formula  system  theory  remark  result
bare, unpassivated (111) Cu₂O  surface Cu atom (bonded to O, and to N of the adsorbate; 0.5 Å below the adsorbate-free surface's top heavy atom) beside intact adsorbed pyridine, coverage 0.81 × 10¹⁴ cm⁻²  PBEsol ΔSCF on r²SCAN+rVV10 geometries  its lab check passed, but had no case like this; another termination may be more stable; the surface is metastable, as it has a lower form; includes a rearrangement of the slab; its calibration, in a metal, may not carry over; less sure for a transition metal in a compound  EB(Cu 2p3/2) (adsorbate-free surface E_vac = 0, calibrated to one experimental line) 937.92 eV
pristine copper (111) substrate  surface Cu atom (bonded to 9 Cu, and to Al of the adsorbate; level with the adsorbate-free surface's top heavy atom) beside intact adsorbed AlH3(NMe3), coverage 1.14 × 10¹⁴ cm⁻²  r²SCAN ΔSCF on r²SCAN+rVV10 geometries  its lab check passed, but had no case like this; at best metastable, as a reacted form is lower  Cu 2p3/2 core-level binding energy relative to EF (calibrated against one experimental peak) 932.72 eV; binding energy offset of the copper 2p3/2 photoemission peak from the substrate's own peak -0.09 eV; Cu 2p3/2 initial-state shift vs. the substrate line -0.21 eV; final-state contribution to the Cu 2p3/2 core-level shift relative to the substrate peak 0.12 eV